| Crystal | System | Method | Average length of the Sn–Cl bonds [Å] | Average length of the Sn–C bonds [Å] | Minimum intermolecular Cl–H distance [Å] | Minimum intermolecular Cl–C distance [Å] | Closest intermolecular Cl···Cl contact [Å] | Minimum intermolecular Sn–Cl distance [Å] |
|---|---|---|---|---|---|---|---|---|
| solid Sn(Me)Cl3 | molecular crystal, space group Pna21 | rev-vdW-DF2 | 2.363 | 2.135 | 2.86 | 3.49 | 3.57 | 3.55 |